Computed values

With PBEsol+SOC, we obtain for a (10$\bar{1}$0) slab of RbFeMo$_{2}$O$_{8}$ in P$\bar{3}$ (4.9 Å slab) (remark: not the ground state) a net magnetization of 0.25 μB per atom.
Calculations on the (10-10) surface of Ni6Ge2Si in P-62m (11.1 Å film) with LDA (remark: doubtful: it includes the strain energy of another functional's geometry) yield a specific surface energy of 2.24 J/m2.